the reaction TiCl4(g) + 6 SiH2I2(g) → TiSi2(s) + 4 SiClI3(g) + 6 H2(g) by RPBE//rev-vdW-DF2 (remark: this method missed its lab check, putting depositions too far uphill) => E_elec(products) − E_elec(reactants) 0.86 eV, reaction free energy at 200 °C with each gas at 1 bar -0.33 eV, reaction free energy at 300 °C with each gas at 1 bar -0.54 eV, reaction free energy at 400 °C with each gas at 1 bar -0.77 eV
reaction Ir(CH2CHCH2)(CO)3(g) + 6 N2O(g) → Ir(s) + 3 CO2(g) + 3 CO(g) + 5/2 H2(g) + 6 N2(g) by optB88-vdW//rev-vdW-DF2 (remark: this method missed its lab check, putting depositions too far uphill) => E_elec(products) − E_elec(reactants) -12.36 eV, reaction free energy at 200 °C with each gas at 1 bar -18.06 eV, reaction free energy at 300 °C with each gas at 1 bar -19.08 eV, reaction free energy at 400 °C with each gas at 1 bar -20.10 eV
reaction Cu(hfac)(vtms)(g) + 8 O3(g) + 5/2 H2(g) → Cu(s) + vtms(g) + 5 CO2(g) + 8 O2(g) + 6 HF(g), hfac: hexafluoroacetylacetonate, vtms: vinyltrimethylsilane, SiC5H12 by rev-vdW-DF2 (remark: this method missed its lab check, putting depositions too far uphill) => E_elec(products) − E_elec(reactants) -29.77 eV, reaction free energy at 200 °C with each gas at 1 bar -35.69 eV, reaction free energy at 300 °C with each gas at 1 bar -36.98 eV, reaction free energy at 400 °C with each gas at 1 bar -38.25 eV
reaction W(C6H6)2(g) + 15 O3(g) → W(s) + C6H6(g) + 6 CO2(g) + 15 O2(g) + 3 H2O(g) by r2SCAN+rVV10//rev-vdW-DF2 (remark: this method missed its lab check, putting depositions too far uphill) => E_elec(products) − E_elec(reactants) -60.23 eV, reaction free energy at 200 °C with each gas at 1 bar -66.24 eV, reaction free energy at 300 °C with each gas at 1 bar -67.56 eV, reaction free energy at 400 °C with each gas at 1 bar -68.84 eV
reaction Ni(iPr-dad)2(g) + 2 H2(g) + 2 SiH4(g) → NiSi2(s) + 8 C2H4(g) + 4 NH3(g), iPr-dad: 1,4-diisopropyl-1,4-diazabutadiene by RPBE//rev-vdW-DF2 (remark: this method missed its lab check, putting depositions too far uphill) => E_elec(products) − E_elec(reactants) -1.05 eV, reaction free energy at 200 °C with each gas at 1 bar -6.61 eV, reaction free energy at 300 °C with each gas at 1 bar -7.83 eV, reaction free energy at 400 °C with each gas at 1 bar -9.02 eV
reaction 5 Ti(CH3)2Cp2(g) + 13 Si2H6(g) → Ti5Si3(s) + 10 cyclo[CH(SiH3)CHCHCHCH](g) + 5 C2H4(g) + 3 H2(g) + 13 SiH4(g) by r2SCAN+rVV10//rev-vdW-DF2 (remark: this method missed its lab check, putting depositions too far uphill) => E_elec(products) − E_elec(reactants) 8.22 eV, reaction free energy at 200 °C with each gas at 1 bar -1.08 eV, reaction free energy at 300 °C with each gas at 1 bar -2.75 eV, reaction free energy at 400 °C with each gas at 1 bar -4.38 eV
reaction MoCp2Cl2(g) + 6 H2(g) → Mo(s) + 5 C2H4(g) + 2 HCl(g) by RPBE//rev-vdW-DF2 (remark: this method missed its lab check, putting depositions too far uphill) => E_elec(products) − E_elec(reactants) -0.43 eV, reaction free energy at 200 °C with each gas at 1 bar -0.82 eV, reaction free energy at 300 °C with each gas at 1 bar -1.03 eV, reaction free energy at 400 °C with each gas at 1 bar -1.22 eV
reaction Rh(acac)(cod)(g) + 21/2 O3(g) → Rh(s) + 11 CO2(g) + 2 CO(g) + 19/2 H2O(g), acac: acetylacetonate, cod: 1,5-cyclooctadiene by r2SCAN+rVV10//rev-vdW-DF2 (remark: this method missed its lab check, putting depositions too far uphill) => E_elec(products) − E_elec(reactants) -80.64 eV, reaction free energy at 200 °C with each gas at 1 bar -88.20 eV, reaction free energy at 300 °C with each gas at 1 bar -89.81 eV, reaction free energy at 400 °C with each gas at 1 bar -91.40 eV
reaction 2/7 Mo5Si3(s) + Si2H6(g) → 10/7 MoSi2(s) + 3 H2(g) by optB88-vdW//rev-vdW-DF2 (remark: not checked against measurements) => E_elec(products) − E_elec(reactants) -1.24 eV, reaction free energy at 200 °C with each gas at 1 bar -2.17 eV, reaction free energy at 300 °C with each gas at 1 bar -2.34 eV, reaction free energy at 400 °C with each gas at 1 bar -2.52 eV
the reaction CoCp(CO)2(g) + 6 O2(g) → Co(s) + 7 CO2(g) + 5/2 H2(g) by RPBE//rev-vdW-DF2 (remark: this method missed its lab check, putting depositions too far uphill) => E_elec(products) − E_elec(reactants) -24.65 eV, reaction free energy at 200 °C with each gas at 1 bar -26.00 eV, reaction free energy at 300 °C with each gas at 1 bar -26.24 eV, reaction free energy at 400 °C with each gas at 1 bar -26.48 eV
reaction Pt(acac)2(g) + 2 BH3(g) → Pt(s) + 2 BH2OC(CH3)(CHC(CH3)(O))(g) + H2(g), acac: acetylacetonate by RPBE//rev-vdW-DF2 (remark: this method missed its lab check, putting depositions too far uphill) => E_elec(products) − E_elec(reactants) -4.48 eV, reaction free energy at 200 °C with each gas at 1 bar -4.32 eV, reaction free energy at 300 °C with each gas at 1 bar -4.30 eV, reaction free energy at 400 °C with each gas at 1 bar -4.28 eV
the reaction MoCl5(g) + 13/3 SiH3Cl(g) → MoSi2(s) + 7/3 SiCl4(g) + 13/2 H2(g) by r2SCAN+rVV10//rev-vdW-DF2 (remark: this method missed its lab check, putting depositions too far uphill) => E_elec(products) − E_elec(reactants) -5.40 eV, reaction free energy at 200 °C with each gas at 1 bar -6.81 eV, reaction free energy at 300 °C with each gas at 1 bar -7.06 eV, reaction free energy at 400 °C with each gas at 1 bar -7.31 eV
reaction Co(iPr-dad)2(g) + 8 SiH2Cl2(g) → CoSi2(s) + 6 SiCl2(g) + 6 C2H2(g) + 4 HCN(g) + 14 H2(g) + 4 HCl(g), iPr-dad: 1,4-diisopropyl-1,4-diazabutadiene by optB88-vdW//rev-vdW-DF2 (remark: this method missed its lab check, putting depositions too far uphill) => E_elec(products) − E_elec(reactants) 33.52 eV, reaction free energy at 200 °C with each gas at 1 bar 13.25 eV, reaction free energy at 300 °C with each gas at 1 bar 9.69 eV, reaction free energy at 400 °C with each gas at 1 bar 6.11 eV
formation of Ni(s), CO2(g) and 2 HCl(g) from NiCl2(g) and HCOOH(g) by rev-vdW-DF2 (remark: this method missed its lab check, putting depositions too far uphill) => E_elec(products) − E_elec(reactants) -1.41 eV, reaction free energy at 200 °C with each gas at 1 bar -1.99 eV, reaction free energy at 300 °C with each gas at 1 bar -2.07 eV, reaction free energy at 400 °C with each gas at 1 bar -2.16 eV